Simulation summary

When HfPtSSe3 (space group #156) is calculated with r²SCAN+D3(BJ), the formation energy is -1.08 eV/atom.
We ran r2SCAN meta-GGA on CoPt2NiGe4 (space group #6) (-0.8% uniaxial strain parallel to [100]) and found that its lattice constant a is 5.377 Å, its lattice constant b is 3.600 Å, its lattice constant c is 6.072 Å, its density is 11.28 g/cm³, its mean distance to the nearest neighbour is 2.383 Å and its shortest distance from Pt to its first shell of neighbours is 2.480 Å.
When Li4RuIrO6 (space group #5) (+2.4% equibiaxial strain in (010)) is calculated with DFT (PBE), the longest distance from O to its first shell of neighbours is 2.283 Å and the strain normal to the (010) plane is -1.429 %.
When RbK2Mn2F7 (space group #139) ((001) in-plane biaxial strain of +1.5%, no out-of-plane cell relaxation) is calculated with MACE-MPA-0 (machine-learned potential) (remark: not the ground state), the energy relative to the unstrained cell is 2.384 meV/atom and the mean in-plane stress, positive in tension is 1.439 GPa.